Calculated properties

NaLaPb2O6 (I-42m), on the lattice of NaLaTi2O6; DFT-r2SCAN; mean electron mass: 0.28 electron masses
AlIn2N6Sc2Y (Cm); DFT-PBE; mean electron mass: 0.31 electron masses
LiNbO3-type GeO3Zn; TPSS; mean electron mass: 0.21 electron masses
zirconium tin sulfide ZrSn3S8 (R-3m), +0.8% uniaxial strain along [0001]; DFT-PBE; mean electron mass: 0.48 electron masses
orthorhombic GeS (Pnma), +2.4% biaxial strain in the (100) plane; revPBE; mean electron mass: 0.31 electron masses
SSb2Te2 (Cm); r²SCAN+D3(BJ) (remark: doubtful); mean electron mass: 0.21 electron masses
AsBi3Se6, sheet, +4.8% uniaxial strain along a shortest lattice vector; DFT-r2SCAN; mean electron mass: 0.14 electron masses
Ca2HfSnO6 (Amm2); DFT-PBE; mean electron mass: 0.37 electron masses
GeS6SiSn (Cc), at 2 GPa; DFT (LDA); mean electron mass: 0.41 electron masses
TiSiO4 (Cmmm); DFT (LDA); mean electron mass: 0.82 electron masses
indium gallium yttrium nitride InGa2YN4 (P3m1); PW91; mean electron mass: 0.14 electron masses
Zr2N2O (I4/mmm); DFT-PBE (remark: doubtful); mean electron mass: 0.34 electron masses
Sn3S4Se2 (Cm); DFT (LDA); mean electron mass: 0.31 electron masses
cadmium zinc sulfide CdZnS2 (P3m1), +0.75% uniaxial strain along [1-100]; WC; mean electron mass: 0.13 electron masses
Pb6S3SeTe2 (C2/m), +0.5% biaxial strain in the (100) plane; DFT-PBE (remark: doubtful); mean electron mass: 0.15 electron masses
Cu4In3AlO8 (P2/m), -1% uniaxial strain along [001]; DFT-r2SCAN; mean electron mass: 0.52 electron masses
Sc2InGaS6 (P-3m1); PW91; mean electron mass: 0.13 electron masses
indium gallium aluminum arsenide InGa2Al2As5 (Cm); DFT (LDA); mean electron mass: 0.03 electron masses
InS2ScTe (Imm2); DFT-PBEsol (remark: doubtful); mean electron mass: 0.72 electron masses
Mg2ZnO3 (P-3m1), +3% biaxial strain in the (0001) plane; revTPSS; mean electron mass: 0.28 electron masses
GeMgO2 (P4mm); DFT (LDA); mean electron mass: 0.78 electron masses
MoS3SeW, sheet, +0.8% uniaxial strain in its plane, at right angles to a shortest lattice vector; DFT-PBEsol; mean electron mass: 0.42 electron masses
ZnIn2Se2Te2 (C2); DFT-PBEsol; mean electron mass: 0.09 electron masses
CuI (P3m1), +2% biaxial strain in the (0001) plane; r²SCAN+D3(BJ); mean electron mass: 0.23 electron masses [measured: unstrained CuI (F-43m): electron mass = 0.33 m_e (from emission band temperature shift, exciton-electron collision emission)]